Computed values

Formula & Symmetry & System & Functional & Shear modulus (at small strain) [GPa] \\
\hline
Ru & P63/mmc & in shear on (10-11) along [-12-10], other stresses relaxed & DFT (r2SCAN) & 201 \\